At the r²SCAN level, a neutral vacant Cd site (Va_Cd) in trigonal CdO₂Zn (P3m1) (36-atom supercell, referenced to the pure elements) (remark: doubtful: it includes the strain energy of another functional's geometry) shows a formation energy of 5.13 eV.
According to PET-OMat-S (machine-learned potential), a neutral Li interstitial in GaN (P63mc) (under +4.5% of biaxial strain in the (0001) plane, 36-atom cell, N-rich) has a formation energy of 0.51 eV.
According to MACE-MPA-0 (machine-learned potential), a neutral As self-interstitial (Asᵢ) in monoclinic AlAsIn₄P₄ (Cm) (30-atom supercell, referenced to the pure elements) has a formation energy of 1.68 eV.
At the r²SCAN+D4 level, a neutral In-on-Sb antisite (site 3 of 4) in Al2InGa3Sb6 (Cm) (36-atom cell, from the pure elements) (remark: doubtful: it includes the strain energy of another functional's geometry) shows a formation energy of 1.81 eV.
According to optB88-vdW, a neutral vacant Zr site (Va_Zr) in cubic Ni₅Zr (F4̄3m) (24-atom simulation cell, Zr-rich chemical potentials) (remark: doubtful: it includes the strain energy of another functional's geometry) has a formation energy of 5.62 eV.
At the GGA-PBE level, a neutral K-on-Tl antisite in KTlI2 (P4/mmm) (32-atom cell, from the pure elements) shows a formation energy of -1.62 eV.
According to PBE+D3(BJ), neutral antisite S on the Se sublattice (S_Se) (site 2 of 7) in trigonal Mo₂SSe₇W₂ (P3m1) (36-atom supercell, referenced to the pure elements) has a formation energy of -0.47 eV.
According to GGA-PBEsol, neutral antisite P on the Sb sublattice (P_Sb) in tetragonal In₄P₃Sb (I4̄2m) (32-atom supercell, referenced to the pure elements) has a formation energy of -0.32 eV.
According to MACE-MPA-0 (machine-learned potential), a neutral vacant Al site (Va_Al) (site 5 of 8) in monoclinic Al₈As₅P₃ (Cm) (32-atom supercell, referenced to the pure elements) has a formation energy of 3.82 eV.
At the PBE+D3(BJ) level, a neutral vacant Ge site (Va_Ge) (next to 3 Ge and 1 Si) in trigonal CGe₂Si (P3m1) (32-atom supercell, referenced to the pure elements) (remark: doubtful: it includes the strain energy of another functional's geometry) shows a formation energy of -1.86 eV.
According to MACE-MPA-0 (machine-learned potential), a neutral vacant As site (Va_As) (next to 2 Ga and 2 In) in triclinic As₇Ga₃In₄ (P1) (28-atom supercell, referenced to the pure elements) has a formation energy of 2.13 eV.
At the r²SCAN level, a neutral vacant Mo site (Va_Mo) in rhombohedral Al₅Mo (R3̄c) (48-atom simulation cell, Al-rich chemical potentials) shows a formation energy of 1.63 eV.
According to AM05, a neutral B interstitial defect (Bᵢ) in hexagonal Au₂Ga₂In (P6₃/mmc) (30-atom supercell, referenced to the pure elements) (remark: doubtful: it includes the strain energy of another functional's geometry) has a formation energy of 2.31 eV.
According to PBE+D3, a neutral As self-interstitial (Asᵢ) in CuPt-ordered AsGa₂Sb (28-atom supercell, referenced to the pure elements) (remark: doubtful: it includes the strain energy of another functional's geometry) has a formation energy of 2.72 eV.
At the GGA-PBEsol level, a neutral vacant P site (Va_P) in CuAu-ordered AsGa₂P (32-atom supercell, referenced to the pure elements) (remark: doubtful: it includes the strain energy of another functional's geometry) shows a formation energy of 3.17 eV.
At the MACE-MPA-0+D3(BJ) (machine-learned potential) level, a neutral vacant W site (Va_W) (site 1 of 4) in monoclinic S₅Se₃W₄ (Cm) (24-atom supercell, referenced to the pure elements) shows a formation energy of 4.04 eV.
According to MACE-MPA-0 (machine-learned potential), neutral antisite Si on the Zr sublattice (Si_Zr) (site 3 of 3) in trigonal C₂SiZr (P3m1) (36-atom supercell, referenced to the pure elements) has a formation energy of -0.65 eV.
According to GGA-PBE, a neutral O vacancy in Na2O (Fm-3m) (48-atom cell, O-rich) has a formation energy of 4.63 eV.
At the GGA-PBE level, a neutral Zn vacancy (site 1 of 3) in CdZn5O6 (R3) (24-atom cell, from the pure elements) (remark: doubtful: it includes the strain energy of another functional's geometry) shows a formation energy of 5.26 eV.
According to GGA-PBEsol, a neutral vacant Mo site (Va_Mo) (site 1 of 2) in hexagonal MoP (molybdenum monophosphide) (P6₃/mmc) (32-atom simulation cell, Mo-rich chemical potentials) has a formation energy of 2.77 eV.
According to PET-OMAD-S (machine-learned potential), a neutral Ti vacancy in Ti2CGe MAX phase (P63/mmc) (32-atom cell, from the pure elements) has a formation energy of 5.11 eV.
According to PET-OMat-S (machine-learned potential), a neutral vacant S site (Va_S) (site 3 of 3) in monoclinic S₃Se₂Zn₅ (Cm) (30-atom supercell, referenced to the pure elements) has a formation energy of 3.62 eV.
According to DFT-LDA, a neutral Mo vacancy in 2H-MoS2 (P63/mmc) (24-atom cell, S-rich) (remark: doubtful: it includes the strain energy of another functional's geometry) has a formation energy of 3.86 eV.
At the MACE-MPA-0 (machine-learned potential) level, a neutral Nb self-interstitial (Nbᵢ) in hexagonal NbTe₄W (P6̄m2) (24-atom supercell, referenced to the pure elements) (remark: doubtful: it includes the strain energy of another functional's geometry) shows a formation energy of 1.45 eV.